Simulation summary

MACE-MPA-0 (machine-learned potential) predicts that AlMn2MoB4 [Pmmm] has a Voigt–Reuss–Hill shear modulus of 143.8 GPa, an E_Hill of 354.0 GPa, a ν_VRH of 0.231, a speed of sound (longitudinal, polycrystalline) of 8.065 km/s, an isotropic aggregate V_S of 4.773 km/s and a Debye temperature from elastic wave velocities of 754.6 K.

PET-OMat-S (machine-learned potential) predicts that Cu4NiSr [P-6m2] has a Voigt–Reuss–Hill shear modulus of 40.18 GPa, an E_Hill of 104.8 GPa, an elastic modulus C11 of 125.6 GPa, an elastic modulus C12 of 60.14 GPa, an elastic modulus C13 of 67.71 GPa and an elastic modulus C33 of 172.1 GPa.

EAM (force field) gives Cu3Au2 [C2/m] a Voigt–Reuss–Hill shear modulus of 25.17 GPa, an E_Hill of 70.62 GPa, a relative energy E_rel (reference: R-3m structure) of -43.25 meV per atom, a ν_VRH of 0.403, a speed of sound (longitudinal, polycrystalline) of 3.349 km/s and an isotropic aggregate V_S of 1.349 km/s.

SevenNet-0 (machine-learned potential) predicts that Pt3V [Pm-3m] has a Voigt–Reuss–Hill shear modulus of 60.54 GPa, an E_Hill of 168.4 GPa, an elastic modulus C11 of 311.7 GPa, an elastic modulus C12 of 228.8 GPa, an elastic modulus C44 of 78.01 GPa and a ν_VRH of 0.391.